First-principles data

Formula & Symmetry & Case & Theory & Remark & Result & measured \\
\hline
HfGe$_{2}$SiO$_{8}$ & Cmmm, #65 & - & WC & - & computed energy gap 2.23 eV & - \\
FePdB & Ima2, #46 & - & MACE-MPA-0 (machine-learned potential) & - & atomic volume 10.6 A^3/atom & - \\
magnesium silicon nitride & R3m, #160 & +3% biaxial strain in the (0001) plane, other dimensions held & HSE06@PBE & - & computed energy gap 2.43 eV & unstrained MgSiN2 (Pna21): band gap 5.6 eV (X-ray emission and absorption) \\
SnCl4 & P2/c & +1.6% biaxial strain in the (001) plane & r2SCAN+D3(BJ) & doubtful & hole effective mass (harmonic mean over directions) 2.248 m_e & - \\